- BaInSnH [P3m1], Ge substituting for In, 1 in 9: HSE (remark: doubtful) substitution energy 1.0 eV
- In6Se5S [P3m1], Cl substituting for S, 1 in 4: r2SCAN+D3(BJ) (remark: doubtful: the moment doesn't fit the electron count, so bands are partly filled on this k-mesh) net spin moment of the cell 0.556 μB, largest spin moment on one atom 0.054 μB
- B2 ZrCo, (110) face, 13.3 Å slab: GGA-PBEsol (remark: not the ground state) density of states within about 0.2 eV of the Fermi level 0.981 states/eV per atom, spin polarisation near the Fermi level 1.19 %, largest spin moment on one atom 0.128 μB
- La2Fe2GeSi [P4mm]: BEEF-vdW density of states within about 0.4 eV of the Fermi level 0.903 states/eV per atom
- Cu2MnZrS4 [Fmm2], substitutional magnesium on the copper site, substitution level 1/8: DD-r2SCANH (remark: doubtful) calculated widest gap near the Fermi level 0.844 eV
- TiSi2C3 [P3m1], substitutional gallium on the titanium site, substitution level 1/9: HSE (remark: doubtful: it includes the strain energy of another functional's geometry) substitution energy 2.8 eV
- Hf4CuAg3Ge8 [I-42m]: PET-OMAD-S (machine-learned potential) transverse speed of sound in a polycrystal 2.383 km/s, elastic Debye temperature 308.1 K
- PdAuAg6 [P-6m2]: HSE density of states within about 0.4 eV of the Fermi level 0.217 states/eV per atom
- TiPt2Se3Te3 [P3m1], I substituting for Te (site 1 of 3), 1 in 12: r2SCAN+D3(BJ)-ATM (remark: doubtful: the cell isn't fully relaxed) density of states within about 0.4 eV of the Fermi level 0.397 states/eV per atom, spin polarisation near the Fermi level 32.09 %, net spin moment of the cell 1.379 μB, largest spin moment on one atom 0.443 μB
- Sc2Ru3Ni [R-3m], substitutional manganese on the scandium site, substitution level 1/8: r2SCAN+rVV10 substitution energy 1.5 eV
- Sc4InAl2N7 [Cm], neutral indium antisite on the scandium site (site 1 of 4), 42-atom cell, chemical potentials of the pure elements: r2SCAN-L (remark: doubtful: it includes the strain energy of another functional's geometry) formation energy 4.7 eV
- Sn3Se2S4 [Cm]: MACE-MPA-0+D3(BJ) (machine-learned potential) volume 23 Å³ per atom
- Y7AuO12 [C2/c], dopants far apart: r²SCAN (remark: doubtful: the cells may be in different spin or electronic states, so their differences needn't come from the stated change) interaction energy of the pair (negative for attraction) 0.008 eV
- CaTiSb2 [R-3m], substitutional zirconium on the titanium site, substitution level 1/7: r2SCAN+SOC (remark: doubtful: it includes the strain energy of another functional's geometry) substitution energy -0.7 eV
- Zr4N4At3I [Fmm2]: r2SCAN+rVV10 (remark: doubtful: it includes the strain energy of another functional's geometry) formation energy -1.7 eV per atom
- Al4NP3 [R3m], substitutional silicon on the phosphorus site (site 3 of 3), substitution level 1/12: PBEsol+D3(BJ) (remark: doubtful: the moment doesn't fit the electron count, so bands are partly filled on this k-mesh) net spin moment of the cell 0.630 μB, largest spin moment on one atom 0.111 μB
- CdSnAsSb [R3m], (11-20) face, 8.9 Å slab: r²SCAN electron affinity 4.4 eV
- CaIrP [I41md], (100) surface, 8.3 Å film: HSE calculated band gap 0.0 eV
- TiPd7 [C2/m], Cd substituting for Pd (next to 12 Pd), 1 in 28: r2SCAN+rVV10 density of states within about 0.4 eV of the Fermi level 0.744 states/eV per atom
- GaAl2As2Sb [Imm2]: r2SCAN+D3(BJ)-ATM volume 25 Å³ per atom
- LaZnIn [P6_3mc], substitutional cadmium on the zinc site, substitution level 1/8: LDA (remark: doubtful: it includes the strain energy of another functional's geometry) substitution energy 0.0 eV
- RbScHgBr6 [P312], (11-20) surface, 3.5 Å film: HSE electron affinity 3.3 eV
- Y4AsSe3 [Cmmm]: HSE density of states within about 0.4 eV of the Fermi level 0.375 states/eV per atom
- BaAl2Sn2 [P4/nmm], neutral tin antisite on the aluminum site (4-fold site), 30-atom cell, chemical potentials of the pure elements: GGA-PBEsol formation energy 0.0 eV